Computed values

B-Ta2O5 (space group C2/c), Mg on Ta's site | DD-RSH-CAM (remark: this charge state isn't settled) | Mg–O nearest-neighbour bond length for charge +1 1.99 Å | distance of the Mg atom from the lattice site, charge +1 0.32 Å | Mg–O nearest-neighbour bond length for charge 0 1.98 Å | distance of the Mg atom from the lattice site, charge 0 0.39 Å | Mg–O nearest-neighbour bond length for charge -2 1.99 Å | distance of the Mg atom from the lattice site, charge -2 0.15 Å
Tl2Sr (space group P6_3/mmc), r²SCAN geometry | r2SCAN + spin-orbit coupling + Boltzmann transport with a constant mean free path (remark: not checked against measurements) | Δρ_⊥/ρ_0 (orbital, averaged over three axes, Bλ = 100 T·nm) 3.0 % | Δρ_⊥/ρ_0 (orbital, averaged over three axes, Bλ = 1000 T·nm) 130 % | longitudinal orbital MR (three-axis average, field × mean free path = 100 T nm) 0.86 % | longitudinal orbital MR (three-axis average, field × mean free path = 1000 T nm) 17 %
clean GaP(001)-2×4 with mixed dimers, reaction InCl(g) → InCl* (adsorption of a growth species), 2.36 nm² surface cell | r2SCAN+rVV10 (remark: charges from the smooth valence density) | Bader charge of the adsorbed In atom 0.60 e | Bader charge of the adsorbed Cl atom -0.65 e
clean Ir(111), surface Ir atom (bonded to H and 9 Ir, and to As of the adsorbate; 0.1 Å above the adsorbate-free surface's top heavy atom; one of 2 alike) beside reacted AsH3 (split into As (on Ir) and 3 × H (on Ir)), adsorbate coverage of 0.98 per nm² | r2SCAN+rVV10 (remark: other products may be lower) | Ir-H bond distance 1.83 Å | smallest bonded Ir–Ir distance 2.72 Å | maximum Ir–Ir bond length 2.78 Å | Ir–As(ads) bond length 2.42 Å
gas-phase dissociative ionization e⁻ + BMe2(OiPr) → BMe2 + OiPr⁺ (rearranged) + 2 e⁻ | r2SCAN-D4//ωB97X-D3(BJ) (remark: not checked against measurements) | 0 K thermochemical limit for the reaction 11.23 eV
monoclinic HfO2(-111) hydroxylated to 2.3 bridged and 2.3 terminal OH groups/nm², Cl atom (in Cl2Hf; bonded to Hf) of the adsorbed product of the step O-H* + O-HfCl3* → (O)2HfCl2* + HCl (earlier: HfCl4 binds at O-H and loses Cl as HCl), adsorbate coverage of 0.76 per nm² | PBEsol ΔSCF on r2SCAN+rVV10 geometries (remark: its lab check passed, but had no case like this; the product may have lower forms) | Cl 2p3/2 core-electron binding energy (CEBE) from the adsorbate-free substrate's vacuum level on a scale anchored to one measured line 204.22 eV
zinc blende Ga0.75Sc0.25N with B on 4.17% of the cation sites, stress-free, one quasi-random Ga34Sc12B2N48 cell | r2SCAN+rVV10 | average Bader charge of Ga 1.62 e | average Bader charge of Sc 1.88 e | average Bader charge of B 2.19 e | average Bader charge of N -1.71 e
tungsten on the gallium site with added hydrogen near the interface of a-SiO2 on a-InGaZnO4, a-InGaZnO4 side of interface 1, d = 6.1 Å | HSE06 (remark: one site in one model; shallow levels aren't counted; the passivant doesn't stay bonded at the defect; includes a wider rearrangement of the stack) | stable charge state at the VBM of amorphous InGaZnO4 4 e | stable charge state at the CBM of amorphous InGaZnO4 3 e
gas-phase reaction e + SbCl2(NCO) → SbCl(NCO) + Cl⁺ + 2e | r2SCAN-D4//ωB97X-D3(BJ) (remark: not checked against measurements) | 0 K thermochemical limit for the reaction 16.43 eV
amorphous SiO2 with 4.1 OH/nm², reaction O-H* + MoOCl4 → O-MoOCl3* + HCl at a full inhibitor layer of bis(dimethylamino)dimethylsilane (bound by SiMe2(NMe2)2 + H* → SiC4H12N* + C2H7N; 2.1 per nm²), less one molecule per cell,, in-plane cell area 1.45 nm², pressure of the gas 10 Pa | transition-state theory on optB88-vdW//r2SCAN+rVV10 (remark: not checked against measurements; one patch of a glass that a learned potential made; the reference layer relaxed to a lower form; the slab has a lower form; with estimated vibrations) | log10 of the back-reaction rate constant in s⁻¹ at 400 °C 8.5 | E_a for desorption of the gaseous product (Arrhenius, 400 °C) 0.34 eV | log10 k in s⁻¹ for the product desorption step at 400 °C 13.1 | log10 of the fraction of impinging molecules that react at 400 °C -4.6
ZnGaInO4 (space group P2/m), Mn-for-Ga substitution, Ga and Zn ordered in rows, charge 0, spin 2, about Cs symmetry, nucleus: Ga with 5 O at 1.90 to 2.08 Å, 3.03 Å from the atom with the most spin | HSE06 (remark: the isotropic part lacks core polarization) | ⁶⁹Ga A-tensor eigenvalue of least magnitude 14.6 MHz | gallium-69 hyperfine parameter along the principal axis of second-strongest coupling 14.7 MHz | principal value of A(⁶⁹Ga) with the greatest magnitude 17.6 MHz
Si-terminated TaSi2(10-12) with an adlayer of NH2, 1.53 nm² surface supercell | rev-vdW-DF2 (remark: not checked against measurements; the surface itself rearranges) | average formation energy per adsorbate with respect to NH3 and H2 gases, 5.9 adsorbates/nm² -0.88 eV | average formation energy per adsorbate with respect to NH3 and H2 gases, 7.9 adsorbates/nm² -0.83 eV | average formation energy per adsorbate with respect to NH3 and H2 gases, 9.8 adsorbates/nm² -0.66 eV | average formation energy per adsorbate with respect to NH3 and H2 gases, 11.8 adsorbates/nm² -0.55 eV | average formation energy per adsorbate with respect to NH3 and H2 gases, 15.7 adsorbates/nm² -0.30 eV
neutral P atom interacting with a neutral Se atom in vacuum, lowest-energy state found, separate α and β spatial orbitals | scalar-relativistic r2SCAN | expectation value of the S² operator with the atoms 1.8 Å apart 0.76 | expectation value of the S² operator with the atoms 2 Å apart 0.76
gaseous 1-ethylcyclopentadiene (EtCpH), C atom (bonded to 3 H and C), one molecule in free space | PBEsol ΔSCF on r2SCAN+rVV10 geometries | carbon 1s ionisation energy referred to the vacuum level and calibrated against one measured line 290.53 eV | XPS chemical shift of C 1s vs. C bonded to 4 H in CH4(g) -0.31 eV
reaction Ti(N(CH3)2)3(Cp)* → Ti(N(CH3)2)3* + (Cp)* on Si-terminated C54-TiSi2(111) | rev-vdW-DF2 (remark: a much lower path may exist; DFT didn't follow the whole path) | breaking Ti-C bond distance at the TS 2.56 Å | magnitude of the TS imaginary frequency with the slab atoms held fixed 52 1/cm | net Bader charge of the adsorbate at the transition state -0.39 e | E_ZPE(TS) − E_ZPE(IS) -0.10 eV
neutral loss of RuH(CO)4 from rearranged gaseous RuH2(CO)4⁺ yielding H⁺ | ωB97M-V//ωB97X-D3(BJ) (remark: not checked against measurements) | energy change on dissociation at 0 K 8.57 eV